Calculated properties

[r2SCAN] Li5Au6Sn (Immm): unscreened free-carrier plasma energy ħω_p = 5.55 eV, smallest principal Drude plasma energy ħω_p = 4.84 eV, lowest plasmon energy = 8.36 eV, −ε1/ε2 at 633 nm = 1.0, solar-weighted absorptance of an optically thick sample = 25 %, VLT (10 nm film) = 22 %